Calculated properties

Task: estimate the PBEsol ΔSCF on r²SCAN+rVV10 geometries result for a surface Mo atom (bonded to 10 Mo, and to Sn of the adsorbate; level with the adsorbate-free surface's top heavy atom) beside reacted Sn(NMe2)4 (split into C4H12N2Sn (on Mo) and 2 × C2H6N (on Mo)) on bare Mo(110) surface (adsorbate coverage of 0.89 per nm²) (remark: its lab check passed, but had no case like this; other products may be lower).
Answer: core-level Mo 3d5/2 binding energy (from the Fermi level, calibrated to one measured line) 227.61 eV and core-level Mo 3d5/2 binding-energy shift (relative to the substrate's own line) -0.29 eV